Computed values

1. the gas-phase dissociation ClCN → CN + Cl, parent molecule: cyanogen chloride: ωB97M-V//ωB97X-D3(BJ) (remark: not checked against measurements) dissociation energy at 0 K 4.63 eV